* monoclinic La2 O7 Ti2 (space group C2/m, no. 12), hole-type charge carriers: r²SCAN+SOC thermopower S with 1e+18 carriers/cm³ at 300 K 700 μV K⁻¹, thermopower S with 1e+19 carriers/cm³ at 300 K 502 μV K⁻¹, thermopower S with 1e+20 carriers/cm³ at 300 K 308 μV K⁻¹, thermopower S with 1e+21 carriers/cm³ at 300 K 132 μV K⁻¹
* tetragonal Be1 Cu2 Ge1 S4 (space group I-42m, no. 121), electron transport: HSE06+SOC thermopower S with 1e+18 carriers/cm³ at 300 K -459 μV K⁻¹, thermopower S with 1e+19 carriers/cm³ at 300 K -266 μV K⁻¹, thermopower S with 1e+20 carriers/cm³ at 300 K -112 μV K⁻¹, thermopower S with 1e+21 carriers/cm³ at 300 K -28 μV K⁻¹
* triclinic F7 P1 Sn1 (space group P1, no. 1), hole-type charge carriers: HSE06+SOC (remark: The holes are so heavy that they may hop rather than move in bands, which the calculation assumes) thermopower S with 1e+18 carriers/cm³ at 300 K 703 μV K⁻¹, thermopower S with 1e+19 carriers/cm³ at 300 K 504 μV K⁻¹, thermopower S with 1e+20 carriers/cm³ at 300 K 307 μV K⁻¹, thermopower S with 1e+21 carriers/cm³ at 300 K 116 μV K⁻¹
* HP-Bi₂O₃, electron transport: r²SCAN+SOC thermopower S with 1e+18 carriers/cm³ at 300 K -367 μV K⁻¹, thermopower S with 1e+19 carriers/cm³ at 300 K -179 μV K⁻¹, thermopower S with 1e+20 carriers/cm³ at 300 K -52 μV K⁻¹, thermopower S with 1e+21 carriers/cm³ at 300 K -38 μV K⁻¹
* rhombohedral In3 S8 Ti1 Y3 (space group R-3m, no. 166), hole-type charge carriers: r²SCAN+SOC (remark: The undoped crystal's own electrons and holes change the coefficient by 10 μV/K or more up to 10¹⁹ per cm³ at 300 K, up to 10¹⁹ at 600 K and up to 10²⁰ at 900 K, and the second set's often at heavier doping and lower temperature too. Those values hang on the gap, and on giving electrons and holes the same relaxation time. r2SCAN usually makes a gap too narrow. HSE06 gives these bands a gap of 0.30 eV) thermopower S with 1e+18 carriers/cm³ at 300 K 68 μV K⁻¹, thermopower S with 1e+19 carriers/cm³ at 300 K 97 μV K⁻¹, thermopower S with 1e+20 carriers/cm³ at 300 K 50 μV K⁻¹
* β-Si₃N₄, hole-type charge carriers: r²SCAN+SOC thermopower S with 1e+18 carriers/cm³ at 300 K 563 μV K⁻¹, thermopower S with 1e+19 carriers/cm³ at 300 K 366 μV K⁻¹, thermopower S with 1e+20 carriers/cm³ at 300 K 180 μV K⁻¹, thermopower S with 1e+21 carriers/cm³ at 300 K 54 μV K⁻¹
* orthorhombic Ga2 O4 Sn1 (space group Ama2, no. 40), electron transport: HSE06+SOC thermopower S with 1e+18 carriers/cm³ at 300 K -547 μV K⁻¹, thermopower S with 1e+19 carriers/cm³ at 300 K -355 μV K⁻¹, thermopower S with 1e+20 carriers/cm³ at 300 K -196 μV K⁻¹, thermopower S with 1e+21 carriers/cm³ at 300 K -76 μV K⁻¹
* monoclinic Ca2 O7 Ta2 (space group C2/m, no. 12), electron transport: r²SCAN+SOC thermopower S with 1e+18 carriers/cm³ at 300 K -752 μV K⁻¹, thermopower S with 1e+19 carriers/cm³ at 300 K -554 μV K⁻¹, thermopower S with 1e+20 carriers/cm³ at 300 K -356 μV K⁻¹, thermopower S with 1e+21 carriers/cm³ at 300 K -156 μV K⁻¹